Formula  Space group  Case  Functional  Remark  Result  observed
W2Mo3Se10  -  S substituting for Se (site 2 of 5) in a sheet, 1 in 20  HISS  doubtful  electron affinity 3.82 eV  -
tetragonal MnCoSn4 (100)  No. 97  6.4 Å film  DFT-PBEsol  -  surface energy σ 0.97 J/m²  -
trigonal SrRh2O6 (11-20)  No. 162  5.2 Å film  DFT-PBEsol  -  electron affinity 5.53 eV  -
HfPt6Ga  P4/mmm  neutral Hf vacancy, 32-atom cell  DFT-r2SCAN  -  D(E) averaged from about 0.4 eV below to about 0.4 eV above E_F 0.586 states/eV per atom  -
CTa2  -  (11-20) film, about 8 Å thick, with Nb for the outermost Ta  DFT-r2SCAN  -  D(E) averaged from about 0.2 eV below to about 0.2 eV above E_F 0.557 states/eV per atom  -
hexagonal YAlSi  No. 189  -  DFT-HSE06  -  D(E) averaged from about 0.2 eV below to about 0.2 eV above E_F 0.248 states/eV per atom  -
Y4Po3Te  Pm-3m  -  PET-MAD-S 1.6 (machine-learned potential)  doubtful: the cell and its end members may not have kept one structure  mixing enthalpy with respect to Fm-3m YPo and Fm-3m YTe 8.858 meV/atom  -
AgCrO3F  C2/m  N substituting for O (1-fold site), 8.33% N  optB88-vdW  -  total spin magnetic moment of the cell 1 μ_B; largest local magnetic moment (spin contribution) 0.349 μ_B  -
GaAlSb2  C222  neutral Ga-on-Al antisite (site 2 of 2), 24-atom cell, from the pure elements  PBEsol+D3(BJ)  doubtful: it includes the strain energy of another functional's geometry  formation enthalpy -0.05 eV  -
monoclinic Y3ZrIr8  No. 8  Ca atom occupying an Y lattice site (Ca_Y) (next to 12 Ir, 1 Y and 3 Zr), 1 in 9  DFT-PBEsol  -  D(E) averaged from about 0.4 eV below to about 0.4 eV above E_F 0.734 states/eV per atom  -
β′-MoO3  P21/c  -  DFT-r2SCAN  -  enthalpy of formation -2.07 eV per atom  MoO3 (orthorhombic MoO3 type, Pnma): formation enthalpy = -180.3 kcal/mol (298 K)
BaS  F-43m  -  DD-r2SCANH  -  calculated energy gap 4.61 eV  BaS (rock salt, Fm-3m): band gap = 3.8 eV (indirect)
beta-niobium subcarbide  No. 162  -  DFT-PBEsol  -  average volume per atom 13.7 Å³/atom  -
rhombohedral Ca4AgAu2Bi  No. 166  -  DFT-r2SCAN  -  compression modulus 40 GPa  -
orthorhombic LaNiAu2 (010)  No. 63  14.6 Å film  DFT-HSE06  -  WF 2.59 eV  -
tetragonal La12Y3In  No. 123  neutral La monovacancy (V_La) (site 1 of 5), 32-atom cell, from the pure elements  DFT-r2SCAN  doubtful: the cells may differ in a second way, such as a distortion that only some of them made, so their differences needn't come from the stated change  formation enthalpy 1.17 eV  -